First-principles data

otherwise H-covered Si(110), band of the symmetric Ge-H stretch of GeH3 bonded to Ge (one mode per cell) at the reacting site after the step GeH4(g) → GeH3* + H* (at two bonded surface atoms (bare Ge and bare Ge)), 1.3 nm² cell by r²SCAN+rVV10 (remark: the product may have lower forms) → d_avg of the bonds involved in the stretching mode 1.532 Å, bond-parallel Cartesian force constant k_∥ between the two bonded atoms 15.5 eV/Å²
o-HfO2 in Pca2_1, titanium-silicon pair (Ti(Hf)–Si(Hf)), charge -3, spin 3/2, about C1 symmetry, nucleus: O with 1 Si at 1.68 Å and 2 Hf at 2.17 to 2.22 Å, 3.65 Å from the atom with the most spin by r²SCAN on HSE06 geometries (remark: a state with opposed spins is lower; the ground state is unsure; the electron may be partly the host's own; the sign means little, as η is near 1) → ¹⁷O NQCC 2.97 MHz
silicon-doped InAlP2 (P-4m2) containing 6.8×10²⁰ cm⁻³ of substitutional Si_In (6.25% of that sublattice), ordered alloy, neutral dopants in a periodic supercell, undoped r2SCAN lattice parameters, without SOC by HSE06 on r²SCAN geometries (remark: this method missed its lab check) → calculated electron-induced band gap change in the pristine host (jellium model, equal carrier density) -0.042 eV
Ta at the Σ7 (321)[-111] symmetric tilt grain boundary in fcc Ir, one solute atom per 0.83 nm² by PBEsol (remark: only its sign in r2SCAN was checked against measurements) → Rice-Wang change in work of separation per solute atom, solute at its most stable site on either fracture surface (negative if embrittling) -0.14 eV